Calculated properties

YZrNb2Ge2 (P4mm); DFT (PBEsol); ΔEf -0.70 eV/atom
Hg₃CdTe₄ (R3m); hybrid DFT (HSE06) (remark: doubtful: it includes the strain energy of another functional's geometry); ΔEf -0.35 eV/atom
Zn₂SeTe (P4/mmm); DFT (r2SCAN); ΔEf -0.33 eV/atom
AlPt₂Sr (R3̄m); optB88-vdW; ΔEf -0.97 eV/atom